Calculated properties

otherwise adsorbate-free Ge(001)-(2×1), reaction SH* → S* + H* (decomposition of an adsorbed fragment; the group's H moves to a surface Ge atom that is two bonds from its site, and its S atom bonds to a surface Ge atom that is bonded to its site) at the two atoms of one dimer (Ge-SH and Ge-H), 2.56 nm² cell
functional: r2SCAN+rVV10
bond distance of the new H-Ge bond in the product state: 1.54 angstrom
bond distance of the new S-Ge bond in the product state: 2.31 angstrom

the gas-phase insertion HfCl4 + SiHCl → Hf(SiHCl2)Cl3
functional: ωB97X-D3(BJ)
R_Hf–Cl (reacting bond in reactant 1): 2.31 angstrom
Mayer bond order of the first reactant's reacting hafnium–chlorine bond: 1.17
net charge on the Hf atom in reactant 1 by Hirshfeld partitioning: 0.66 e

Ga dangling-bond site backed by three N and substituted with Mg, near the interface of SiO<sub>2</sub> on the polar orientations of Al<sub>0.25</sub>Ga<sub>0.75</sub>N, 0.6 Å into the Al0.25Ga0.75N from interface 1, the metal face, (0001), of Al0.25Ga0.75N against SiO2
functional: HSE
remark: one site in one model; a metastable level; includes a wider rearrangement of the stack; a broken-symmetry spin state; its depth differs with its charge; this method missed its lab check
energy of the +2/+1 transition level relative to the valence-band edge of Al<sub>0.25</sub>Ga<sub>0.75</sub>N: 0.02 eV

interstitial H in amorphous Sn-Zn oxide (Sn:Zn = 1:1), 155-atom sample no. 4
functional: HSE
remark: a learned potential made the glass; not checked against measurements; the RPA puts such levels lower in energy
charge transition level ε(+1/-1) below the CBM using the lowest-energy site of each charge state (-1 state restricted to the hydride): -1.10 eV
E<sub>CBM</sub> − ε(+1/-1), each charge state in its own ground-state site: -0.51 eV